Calculations on the aqueous conversion of [CoCl4(OH)]²⁻ (trigonal bipyramidal, quintet) to [CoCl4(OH)(H2O)]²⁻ (octahedral, quintet) (balanced with H2O(l)) with LC-ωPBE-D3(BJ)/SMD//B3LYP-D4 with no outer waters (remark: not checked against measurements) yield a ΔG° at 25 °C of 29.9 kJ mol⁻¹. Calculations on the aqueous conversion of [Ce(C6H5O7)(H2O)6] (capped square antiprismatic, doublet, ligand bound by 1 alcohol OH and 2 carboxyl O, protonated at coordinated alcohol O) to [Ce(C6H5O7)(H2O)5] (dodecahedral, doublet, ligand bound by 1 alcohol OH and 2 carboxyl O, protonated at coordinated alcohol O) (balanced by liquid water; ligand, in any protonation state: citrate) with ωB97M-V/SMD//B3LYP-D4 with no outer waters (remark: not checked against measurements) yield a ΔG° at 25 °C of -3.1 kJ mol⁻¹. With PBE0-D3(BJ)/SMD//B3LYP-D4 with no outer waters, we obtain for the aqueous conversion of [CeF4(H2O)4] (dodecahedral, singlet) to [CeF4(H2O)3] (pentagonal bipyramidal, singlet) (balanced by liquid water) (remark: not checked against measurements) a ΔG° at 25 °C of -10.4 kJ mol⁻¹. With ωB97M-V/SMD//B3LYP-D4 with no outer waters, we obtain for the aqueous conversion of [Zn(H2PO4)(H2O)5]⁺ (octahedral, singlet, ligand bound by 1 phosphoryl O, protonated at phosphoryl O ×2) to [Zn(H2PO4)(H2O)4]⁺ (trigonal bipyramidal, singlet, ligand bound by 1 phosphoryl O, protonated at phosphoryl O ×2) (balanced by liquid water; ligand, in any protonation state: phosphate) (remark: not checked against measurements) a ΔG° at 25 °C of 12.4 kJ mol⁻¹.